Formula & Case & Theory & Remark & Result \\
\hline
TiN(111), with a full layer of F in the places of the next N & tricarbonyl(2,3-dimethylbutadiene)ruthenium adsorbed, 0.93 nm² cell, gas at 10 Pa & transition-state theory on r²SCAN+rVV10 & not checked against measurements & log10 of the equilibrium site occupancy (fraction of sites) by the intact molecule at 250 °C, neglecting reactions -9.0 \\
bare Ru(0001) surface & reaction HfCp2Me2 → C12H15Hf* + H* (by C-H scission; HfCp2Me2 = bis(cyclopentadienyl)dimethylhafnium) at a full inhibitor layer of 3-hexyne (bound by hexyne → C6H9* + ½ H2; 3.2 per nm²), less one molecule per cell,, lateral cell area: 1.57 nm² & optB88-vdW//r²SCAN+rVV10 & not checked against measurements & transition-state level, with the zero of energy at the separated reactants 1.26 eV; activation barrier from the adsorbed state 1.99 eV; ΔE$_{TS}$, inhibited minus uninhibited surface, each at its best site 2.23 eV; adsorbed-product state energy with respect to the isolated reactants 0.80 eV \\
clean amorphous HfO$_{2}$ & reaction O-[C3H9Si]* + Hf(NMe2)4 → O-Hf(NMe2)3* + [C3H9Si]NMe2 (Hf(NMe2)4 = tetrakis(dimethylamido)hafnium) at a full inhibitor layer of (dimethylamino)trimethylsilane (bound by SiMe3(NMe2) → SiC3H9* + C2H6N*; 0.8 per nm²), at a gas pressure of 10 Pa, in a 1.19 nm² simulation cell & transition-state theory on HSE06-D3(BJ)//r²SCAN+rVV10 & not checked against measurements; one patch of a glass that a learned potential made; with estimated vibrations & Arrhenius parameter E$_{a}$ for the rate constant from the adsorbed state at 250 °C 1.37 eV; lg(k/s⁻¹) for the reaction starting from the adsorbed state, 250 °C -0.1; lg(k$_{rev}$/s⁻¹), T = 250 °C -1.9; log10 of the reaction probability at 250 °C -6.5 \\
amorphous MoO3 with 4.1 OH per nm² (a model of molybdenum's native oxide), carrying the product of O-H* + Ru(EtCp)(NC4H4) → O-Ru(EtCp)* + pyrrole & reaction Ru(EtCp)* + H2 → RuH* + EtCpH, at a gas pressure of 10 Pa, in a 1.46 nm² simulation cell & transition-state theory on optB88-vdW//r²SCAN+rVV10 & not checked against measurements; from a constrained structure, not a true saddle; its electronic state is in doubt; one patch of a glass that a learned potential made; the precursor's own reaction is doubtful; with estimated vibrations & log10 of the net turnover frequency in s⁻¹ at 150 °C, neglecting competing reactions -21.9; log10 of the net turnover frequency in s⁻¹ at 250 °C, neglecting competing reactions -16.1; log10 of the net turnover frequency in s⁻¹ at 350 °C, neglecting competing reactions -12.3; log10 of the net turnover frequency in s⁻¹ at 450 °C, neglecting competing reactions -9.5 \\